First-principles data

Compound  Symmetry  System  Theory  Remark  Result
gas-phase MoO2F2 + SiH3 abstraction product complex before separation into MoO2F and SiH3F  -  multiplicity: doublet  ωB97X-D3(BJ)  -  molar entropy at 298 K and 1 bar referenced to the isolated reactants -135.5 J/(mol K); Hirshfeld partial charge summed over the first reactant's atoms -0.28 e; fragment spin population of reactant 1 0.99
pristine rhodium (111) substrate  -  O atom (in C4O4W; bonded to C; one of 3 alike) of reacted W(CO)6 (split into C4O4W (on Rh) and 2 × CO (on Rh)), coverage 1.01 × 10¹⁴ cm⁻²  r²SCAN on r²SCAN+rVV10 geometries  other products may be lower; a charge-transfer final state, so the main line may lie higher  net Bader charge of the core-ionized oxygen atom, core-hole charge included -0.72 e; increase in the adsorbate's Bader electron population with the core hole (an overestimate of the charge transfer) 0.92
loss of one H atom from adsorbed NHN to the Mo(321) surface, leaving N2* and H*  -  -  optB88-vdW//rev-vdW-DF2  the same calculation in rev-vdW-DF2 missed its lab check  activation energy from the adsorbed reactant 0.72 eV
surface decomposition of AlH3Cl* to AlH3* + Cl* on the Al termination of RuAl(100)  -  -  harmonic transition-state theory on r²SCAN+rVV10//rev-vdW-DF2  the same calculation in rev-vdW-DF2 missed its lab check on barriers  log₁₀ of the forward rate constant kf (s⁻¹) at 200 °C 5.4; log₁₀ of the forward rate constant kf (s⁻¹) at 300 °C 6.8; log₁₀ of the forward rate constant kf (s⁻¹) at 400 °C 7.8; base-10 logarithm of the per-site reverse rate constant in s⁻¹ at 300 °C and unit coverages 10.1
clean MgO(100)  -  surface Mg atom (bonded to 5 O; 2.2 Å below the adsorbate-free surface's top heavy atom) beside intact adsorbed TiCl4, coverage 0.71 × 10¹⁴ cm⁻²  r²SCAN ΔSCF on r²SCAN+rVV10 geometries  its lab check passed, but had no case like this; its calibration, in a metal, may not carry over; a bond of the surface opens  Mg 2p3/2 core-level binding energy (CLBE, from the surface's pre-adsorption vacuum level, aligned to one measured peak) 53.62 eV
AlH(N(CH3)2) on IrAl(110), mixed Al/Ir termination  -  -  RPBE//rev-vdW-DF2  the same calculation in rev-vdW-DF2 missed its lab check; a bond is so stretched that an adsorbate may be little more than its pieces  E_f (vs. Al(s), CH4(g), NH3(g), H2(g)) 0.02 eV
amorphous 1:1:4 indium-gallium-zinc oxide  -  Zn atom (bonded to 4 O at 1.97 to 2.04 Å), defect-free, melt-quenched sample 3  LAK on r²SCAN geometries  such values missed their lab check; a learned potential made the glass; the sign means little, as η is near 1  ⁶⁷Zn NQCC (C_Q) 11.8 MHz
clean (110) surface of tungsten  -  reaction Hf(MeCp)2Me(OMe) → Hf(MeCp)2(OMe)* + Me* (Hf(MeCp)2Me(OMe) = methoxo(methyl)bis(methylcyclopentadienyl)hafnium) at a full inhibitor layer of (dimethylamino)trimethylsilane (bound by SiMe3(NMe2) → SiC5H14N* + ½ H2; 2.0 per nm²), supercell area of 1.48 nm²  rev-vdW-DF2//r²SCAN+rVV10  not checked against measurements; an unconfirmed saddle; the inhibitors move aside, over an unknown barrier  energy of the transition state with respect to the separated reactants 1.41 eV; reaction barrier from the adsorbed state 1.94 eV; shift of the transition-state energy by the inhibitor, inhibited less uninhibited surface, each at its best site 3.95 eV
β-Ga2O3  C2/m  vacancy of Ga, on the Ga site with 4 O neighbours at a mean 1.84 Å, net spin 3 μB at charge +2 and 2 μB at charge +1  r²SCAN  the same atoms are lower as another defect; the spin is unsure; one charge would lose its carrier to a band; such energies were too low in their lab check  vertical transition energy for radiative electron capture, initial charge state +2 1.48 eV
gas-phase reaction SiMe3(acac) → SiMe3 + acac  -  acac: acetylacetonato  a collision-limit estimate on ωB97M-V//PBE0-D3(BJ)  not checked against measurements  log10(k∞,max/s⁻¹) at 200 °C -25.8; log10(k∞,max/s⁻¹) at 300 °C -17.8; log10(k∞,max/s⁻¹) at 400 °C -12.2
clean α-Al2O3(0001) surface  -  S atom (bonded to H and C, and to Al of the surface) of intact adsorbed MeSH, coverage 0.73 × 10¹⁴ cm⁻²  r²SCAN ΔSCF on r²SCAN+rVV10 geometries  not checked against measurements  core-level S 2p3/2 binding-energy shift (relative to S bonded to H and C in gaseous MeSH) 0.70 eV; initial-state part of the S 2p3/2 shift (relative to S bonded to H and C in gaseous MeSH) 1.87 eV; final-state (screening) part of the S 2p3/2 shift (relative to S bonded to H and C in gaseous MeSH) -1.17 eV
a-InGaZnO4 (cooling rate 3 K/ps)  -  O atom (bonded to 2 In and 1 Ga at 1.81 to 2.15 Å), defect-free, melt-quenched sample 2  r²SCAN  such values missed their lab check; a learned potential made the glass  ¹⁷O quadrupolar coupling constant C_Q 5.82 MHz; η (EFG) 0.18